Ti–Cl bond scission in TiCl* to give Ti* and Cl* on Al-terminated γ-TiAl(110) by rev-vdW-DF2 -> Ti-Cl bond length in the transition state (breaking bond) 3.87 angstrom, TS imaginary mode frequency with a frozen slab (absolute value) 44 1/cm, net adsorbate charge at the transition state from Bader analysis -0.31 e, ZPE correction to the forward barrier -0.01 eV